Computed values

1. Cu (Fm-3m), Rh on Cu's site at the coherent twin boundary on (111): RPBE on r²SCAN geometries (remark: not checked against measurements) segregation energy at the site closest to the fault plane (negative = bound) 0.016 eV, segregation energy at the lowest-energy site near the fault (negative = bound) -0.004 eV
2. Cl in place of one Si atom 0.6 Å below the Co/Si-terminated CoSi(100) surface, Cl relaxes off the site: RPBE on rescaled rev-vdW-DF2 geometries (remark: the same calculation in rev-vdW-DF2 missed its lab check on pure metals; reference state: run without spin, though it may be magnetic) impurity segregation energy, E(this site) − E(same site type 4.4 Å deep) -3.88 eV
3. SiC (P63mc), Al on Si's site at the stacking fault (4,1) on (0001), 4H polytype, Zhdanov numbers counted towards the Si face, charge -1: HSE06 on r²SCAN geometries (VASP) (remark: not checked against measurements; uncertain by about 0.005 eV from the potential step across the fault) segregation energy (on the site nearest the fault plane, negative if bound, from the bulk's hexagonal site, from the side of the polar fault on which the guest's energy is lower) 0.012 eV, segregation energy (on the lowest site near the fault, negative if bound, from the bulk's hexagonal site, from the side of the polar fault on which the guest's energy is lower) -0.069 eV
4. Si (No. 194), substitutional selenium atom occupying the silicon site at the (0001) stacking fault of type I3 (T2), in the q = 0 charge state: PBEsol on rescaled r²SCAN geometries (VASP) (remark: not checked against measurements) segregation energy at the site closest to the fault plane (negative = bound) 0.089 eV, segregation energy at the lowest-energy site near the fault (negative = bound) -0.017 eV